DFT results

crystal & system & theory & remark & ΔE of the transition state vs. lone neutral DB, free H$_{2}$ and one hole at E$_{VBM}$(In$_{0.5}$Ga$_{0.5}$As) [eV] & final-state energy relative to the isolated neutral dangling bond, gas-phase H$_{2}$ and a hole at the In$_{0.5}$Ga$_{0.5}$As VBM [eV] \\
\hline
Ga dangling bond back-bonded to three As atoms near the Al$_{2}$O$_{3}$/In$_{0.5}$Ga$_{0.5}$As(110) interface & 1.2 Å into the In0.5Ga0.5As from interface 1, the upper (110) face of In0.5Ga0.5As against Al2O3, total charge +1, reaction: Ga-H + H in a bond of the channel → bare Ga + H2 & HSE06 & one path at one site in one model; the bonds that change differ from those named; not checked against measurements & 0.44 & -0.83 \\